First-principles data

PbSe (100) (Fm-3m)/BN (0001) (P63/mmc) junction, fit 2
functional: r2SCAN+rVV10 with HSE06 band edges
valence offset (film less substrate): 2.35 eV
conduction offset (film less substrate): -2.85 eV

Fm-3m K2Te(111) on P3121 AlPO4(0001)
functional: r2SCAN+rVV10 with HSE06 band edges
valence offset (film less substrate): 2.97 eV
conduction offset (film less substrate): -2.09 eV

La2Zr2O7 (110) (Fd-3m)/KTaO3 (110) (Pm-3m) junction
functional: r2SCAN+rVV10 with HSE06 band edges
valence offset (film less substrate): 0.381 eV
conduction offset (film less substrate): 2.50 eV

RuSe2 (100) (Pa-3)/PbSe (100) (Fm-3m) junction
functional: r2SCAN+rVV10 with HSE06 band edges
valence offset (film less substrate): -0.451 eV
conduction offset (film less substrate): 0.464 eV

Amm2 BaTiO3(100) on Cmce Ba5Sb4(100)
functional: r2SCAN+rVV10 with HSE06 band edges
valence offset (film less substrate): -3.74 eV
conduction offset (film less substrate): -0.935 eV

Al4CO4 (010) (Cmc21)/SiSe2 (010) (Ibam) junction
functional: r2SCAN+rVV10 with HSE06 band edges
valence offset (film less substrate): -1.34 eV
conduction offset (film less substrate): 1.21 eV

SiGe (110) (F-43m)/CaS (100) (Fm-3m) junction, fit 2
functional: r2SCAN+rVV10 with HSE06 band edges
valence offset (film less substrate): 2.39 eV
conduction offset (film less substrate): 0.00611 eV

Imm2 SrSi6N8(010) on R-3c Al2O3(01-12), fit 2
functional: r2SCAN+rVV10 with HSE06 band edges
valence offset (film less substrate): 2.98 eV
conduction offset (film less substrate): -0.772 eV

Fddd Ag2SO4(011) on I-42d CuGaSe2(110)
functional: r2SCAN+rVV10 with HSE06 band edges
valence offset (film less substrate): -1.62 eV
conduction offset (film less substrate): 0.183 eV

F-43m ThNiSn(100) on Pm-3m BaSnO3(100)
functional: r2SCAN+rVV10 with HSE06 band edges
valence offset (film less substrate): 3.11 eV
conduction offset (film less substrate): 0.759 eV

InGaP2 (100) (P-4m2) [zincblende (110)]/CaO (100) (Fm-3m) junction
functional: r2SCAN+rVV10 with HSE06 band edges
valence offset (film less substrate): 2.06 eV
conduction offset (film less substrate): -1.47 eV

CaSnO3 (01-12) (R-3)/GdVO4 (110) (I41/amd) junction
functional: r2SCAN+rVV10 with HSE06 band edges
remark: 4f levels left out
valence offset (film less substrate): 0.150 eV
conduction offset (film less substrate): 0.494 eV